DFT results

Calculations on AgSc4AlSe8 [No. 111] (ε = +2.4% along [100], all other strain components zero) with r2SCAN yield a me* of 2.21 m₀.
With HSE06, we obtain for Cs2Sn2STe2 [No. 12] (remark: doubtful) a me* of 0.19 m₀.
Calculations on Sr2PbS3 [No. 71] with TASK yield a me* of 0.27 m₀.
Calculations on Al2PAs [No. 31] (+2.4% uniaxial strain parallel to [010]) with PBEsol+D3(BJ) yield a me* of 0.32 m₀.
With GLLB-SC, we obtain for NaSrHgBi [No. 216] ((001) biaxial strain, ε = -1.5%) a me* of 0.20 m₀.
With PBEsol, we obtain for AuAlSiSe4 [No. 82] a me* of 0.16 m₀.
With r2SCAN+rVV10, we obtain for PbAl2ZrO6 [No. 155] a me* of 1.30 m₀.
With r2SCAN, we obtain for CdZn4Se3Te2 [Cm] (+1.6% biaxial strain in the (001) plane) a me* of 0.11 m₀.
Calculations on SrNa2S2 [No. 139] with WC yield a me* of 0.24 m₀.
With rMS-RPBEl, we obtain for RuFeP4 [No. 10] ((001) biaxial strain, ε = +2%) a me* of 1.06 m₀.
Calculations on alpha-KrF2 (under an applied pressure of 1 GPa) with HSE06+D3 yield a me* of 1.05 m₀.
With LDA, we obtain for CaIn2O4 [No. 227] a me* of 0.31 m₀.
Calculations on MgHF [No. 31] with TASK yield a me* of 0.53 m₀.
With r2SCAN+rVV10, we obtain for SnSi3O6 [R3] (on the lattice of SnGe3O6) a me* of 1.56 m₀.
With rVV10, we obtain for C12H24N2S2 [P-1] (at 4.5 GPa) a me* of 2.60 m₀.
Calculations on PS3F [No. 7] with LDA yield a me* of 1.84 m₀.
With r2SCAN, we obtain for BaLuLiS2Te [No. 63] a me* of 0.49 m₀.
Calculations on In3Ga5Se5S3 [No. 156] (under an applied pressure of 2 GPa) with r2SCAN+D3(BJ) yield a me* of 0.15 m₀.
With PBEsol, we obtain for Sr2CuInO3S [No. 129] a me* of 0.22 m₀.
With r2SCAN, we obtain for SnPbMg2Se2Te2 [P3m1] (remark: doubtful) a me* of 0.36 m₀.
With PBEsol, we obtain for PbMg4SSe4 [No. 160] a me* of 0.30 m₀.
Calculations on SnZrTi2O8 [P422] with mTASK yield a me* of 0.68 m₀.
With r2SCAN, we obtain for Au2GaAsSe4 [No. 82] a me* of 0.28 m₀.
With HISS, we obtain for Tl3MnCl5 [No. 140] (remark: doubtful) a me* of 0.84 m₀.